Calculated properties

Q: What does rev-vdW-DF2 on r²SCAN+rVV10 geometries give for one triplet O2 molecule in amorphous phase of As2Se3 (one amorphous cell, at the diffusion path's bottleneck, nearest atom 1.79 Å from its center in the gas-free matrix, minimum penetrant–matrix distance O–Se 2.81 Å) (remark: not checked against measurements; a learned potential made the glass; the search can miss sites where the gas takes an electron or reacts; a lower path may be missing; the top is approximate, as no saddle converged)?
A: The barrier to permeation (highest point of the easiest path through the glass, relative to the free gas) is 0.50 eV and the barrier to diffusion (highest point of the easiest path through the glass, relative to the lowest site) is 0.67 eV.